Simulation summary

Formula & Space group & System & Theory & Energy relative to the unstrained structure [meV atom⁻¹] & Mean in-plane stress σ$_{∥}$ (positive = tensile) [GPa] \\
\hline
In$_{6}$WO$_{12}$ & #148 & -0.75% equibiaxial strain in (11$\bar{2}$0) & PBEsol & 1.230 & -1.893 \\